crystal & case & method & remark & ¹⁷O C_Q [MHz] & EFG asymmetry parameter η \\
\hline
am-InGaZnO$_4$ & O atom (of a hydroxyl; neighbours Ga at 1.88 Å (which has 4 O), Zn at 2.09 Å (5 O), Zn at 2.25 Å (5 O); H at 0.974 Å; 0.97 Å from the defect) at interstitial H (charge +1; as a hydroxyl; nearest metals Ga at 2.4 Å, Zn at 2.5 Å, Zn at 2.7 Å, Zn at 2.8 Å and Ga at 3.0 Å) & LAK on r2SCAN geometries & such values missed their lab check; a learned potential made the glass & -6.43 & 0.79 \\
amorphous In-Ga-Zn oxide (In:Ga:Zn = 4:1:1) & O atom (bonded to 2 In and 1 Ga; 2.62 Å from the defect) at interstitial H (charge -1; as H on metal; nearest metals In at 1.8 Å, In at 2.0 Å, In at 2.4 Å, In at 3.2 Å and In at 3.6 Å) & r²SCAN & such values missed their lab check; a learned potential made the glass; the structure isn't a minimum in HSE06; usually not the lowest form at this charge; includes a lasting rearrangement of the glass & 5.03 & 0.32 \\